With HSE06, we obtain for monoclinic GeO2 [P2_1/c] a net magnetization of 0.00 μB per atom.